Computed values

Tl₂Zr(AsO₄)₂ (P-3) was studied in r²SCAN, where its occupation n_4s per As atom equals 0.5, its VBM-referenced center of mass of the occupied As 4s partial DOS equals -8.21 eV, its occupation n_4p per As atom equals 1.2, its VBM-referenced center of mass of the occupied As 4p partial DOS equals -4.70 eV, its occupation n_2p per O atom equals 4.9 and its VBM-referenced center of mass of the occupied O 2p partial DOS equals -2.26 eV. Within r2SCAN+rVV10, Sr₄BiNTe (I4mm) is found to have a hull distance of 31 meV atom⁻¹, an E_coh per atom of 3.86 eV/atom, a density ρ of 5.30 g/cm3 and an E_form (SOC) of -1.333 eV/atom.